According to DFT (PBE), neutral antisite tantalum on the tungsten sublattice in trigonal TaWC (#156) (27 atoms/cell) has a near-Fermi-level density of states (DOS, window half-width ≈ 0.4 eV) of 0.344 states/eV per atom.
According to DFT (PBEsol), neutral antisite carbon on the sulfur sublattice in Zr₂CS MAX phase (#194) (32 atoms/cell) has a near-Fermi-level density of states (DOS, window half-width ≈ 0.4 eV) of 0.234 states/eV per atom.
At the DFT (PBEsol) level, phosphorus replacing carbon (next to 4 Hf and 2 Ta) in tetragonal HfTa₂C₃ (#139) (substitution level 1/15) shows a near-Fermi-level density of states (DOS, window half-width ≈ 0.4 eV) of 0.308 states/eV per atom.
At the r2SCAN meta-GGA level, arsenic replacing germanium (next to 1 Si and 3 Sn) in trigonal ordered Si₀.₅Ge₀.₂₅Sn₀.₂₅ (#156) (substitution level 1/8) shows a near-Fermi-level density of states (DOS, window half-width ≈ 0.4 eV) of 0.129 states/eV per atom.
According to AM05, orthorhombic ScS (#71) has a near-Fermi-level density of states (DOS, window half-width ≈ 0.4 eV) of 0.506 states/eV per atom.
According to DFT-LDA, rock-salt HfC (#225) has a near-Fermi-level density of states (DOS, window half-width ≈ 0.4 eV) of 0.145 states/eV per atom.
At the DFT (PBE) level, a neutral niobium vacancy in rhombohedral TiNbCN (#160) (28 atoms/cell) shows a near-Fermi-level density of states (DOS, window half-width ≈ 0.4 eV) of 0.290 states/eV per atom.
At the PBE+D3(BJ) level, In2AlAsSb2 (F222) shows a near-Fermi-level density of states (DOS, window half-width ≈ 0.4 eV) of 0.393 states/eV per atom.
According to DFT (PBE), orthorhombic Li₇Pb₂ (#65) has a near-Fermi-level density of states (DOS, window half-width ≈ 0.4 eV) of 0.205 states/eV per atom.
According to DFT (PBEsol), strontium replacing barium in double perovskite Ba₂LiOsO₆ (12.5% Sr substitution) (remark: doubtful) has a near-Fermi-level density of states (DOS, window half-width ≈ 0.4 eV) of 0.393 states/eV per atom.
According to DFT (PBE), tetragonal Si₇C (#115) has a near-Fermi-level density of states (DOS, window half-width ≈ 0.4 eV) of 0.075 states/eV per atom.
At the DFT-LDA level, monoclinic IrCu₂Al₃ (#12) shows a near-Fermi-level density of states (DOS, window half-width ≈ 0.4 eV) of 0.249 states/eV per atom.
At the DFT (PBE) level, rhombohedral ordered Ge₀.₉Sn₀.₁ (#160) shows a near-Fermi-level density of states (DOS, window half-width ≈ 0.4 eV) of 0.056 states/eV per atom.
At the r2SCAN meta-GGA level, Hf4CN2 (I4/mmm) shows a near-Fermi-level density of states (DOS, window half-width ≈ 0.4 eV) of 0.407 states/eV per atom.
At the r2SCAN meta-GGA level, a neutral Co vacancy in Co2Ni3Si10 (C2/m) (45-atom cell) shows a near-Fermi-level density of states (DOS, window half-width ≈ 0.4 eV) of 0.202 states/eV per atom.
At the DFT (PBEsol) level, phosphorus replacing silicon (site 1 of 4) in rhombohedral ordered Sn₀.₃Ge₀.₃Si₀.₄ (#160) (8.33% P substitution) (remark: doubtful) shows a near-Fermi-level density of states (DOS, window half-width ≈ 0.4 eV) of 0.161 states/eV per atom.
According to DFT-LDA, silver replacing nickel (next to 4 Co, 4 Ni and 4 Pd) in tetragonal Co₂PdNi₂ (#107) (substitution level 1/10) has a near-Fermi-level density of states (DOS, window half-width ≈ 0.4 eV) of 1.213 states/eV per atom, a spin polarization near the Fermi level of -64.41 %, a total spin moment per cell of 23.73 μB and a max. atomic spin moment ms of 1.714 μB.
According to LAK, Y2Zn17 (R-3m) has a near-Fermi-level density of states (DOS, window half-width ≈ 0.4 eV) of 0.215 states/eV per atom.
At the SCAN level, cubic YPtGe (#216) shows a near-Fermi-level density of states (DOS, window half-width ≈ 0.4 eV) of 0.875 states/eV per atom.
At the DFT (PBE) level, silicon replacing aluminum (next to 8 Al and 4 Mg) in orthorhombic MgAl₃ (#65) (substitution level 1/24) shows a near-Fermi-level density of states (DOS, window half-width ≈ 0.4 eV) of 0.342 states/eV per atom.
According to optB88-vdW, phosphorus replacing carbon in tetragonal NbSiC₂ (#115) (substitution level 1/16) has a near-Fermi-level density of states (DOS, window half-width ≈ 0.4 eV) of 0.484 states/eV per atom.
According to DFT (PBEsol), neutral antisite tellurium on the selenium sublattice (site 3 of 5) in a sheet of Hf₂ZrSe₅Te (27 atoms/cell) (remark: doubtful) has a near-Fermi-level density of states (DOS, window half-width ≈ 0.4 eV) of 0.164 states/eV per atom.
At the r2SCAN meta-GGA level, hexagonal ZrSeTe (#187) shows a near-Fermi-level density of states (DOS, window half-width ≈ 0.4 eV) of 0.373 states/eV per atom.
According to RPBE, tin replacing arsenic (next to 6 Zr) in hexagonal ordered Zr₀.₅Ti₀.₅As (#187) (substitution level 1/16) has a near-Fermi-level density of states (DOS, window half-width ≈ 0.4 eV) of 0.449 states/eV per atom.
At the rSCAN level, hexagonal LiYGa₄ (#187) shows a near-Fermi-level density of states (DOS, window half-width ≈ 0.4 eV) of 0.100 states/eV per atom.
According to GFN1-xTB (tight binding), a neutral Nb vacancy in a sheet of NbS2 (36-atom cell) has a near-Fermi-level density of states (DOS, window half-width ≈ 0.4 eV) of 0.905 states/eV per atom.
At the LAK level, the neutral palladium self-interstitial in MnP-type PdSi (#62) (32 atoms/cell) shows a near-Fermi-level density of states (DOS, window half-width ≈ 0.4 eV) of 0.253 states/eV per atom.
At the r2SCAN meta-GGA level, a neutral Te vacancy in cubic GeTe (Fm-3m) (32-atom cell) (remark: doubtful) shows a near-Fermi-level density of states (DOS, window half-width ≈ 0.4 eV) of 0.218 states/eV per atom.
At the SCAN level, tetragonal ordered Cs₀.₂₅K₀.₅Na₀.₂₅ (#123) shows a near-Fermi-level density of states (DOS, window half-width ≈ 0.4 eV) of 0.815 states/eV per atom.
According to r2SCAN+rVV10, hexagonal SrAg₅ (#191) has a near-Fermi-level density of states (DOS, window half-width ≈ 0.4 eV) of 0.380 states/eV per atom.
According to SCAN, Cd substituting for Ga in SrGaAl2As (P3m1) (1 in 6) has a near-Fermi-level density of states (DOS, window half-width ≈ 0.4 eV) of 0.244 states/eV per atom.
At the DFT (PBEsol) level, manganese replacing iron in hexagonal FeCo₅ (#187) (11.1% Mn substitution) (remark: doubtful) shows a near-Fermi-level density of states (DOS, window half-width ≈ 0.4 eV) of 1.178 states/eV per atom, a spin polarization near the Fermi level of -26.14 %, a total spin moment per cell of 83.69 μB and a max. atomic spin moment ms of 2.313 μB.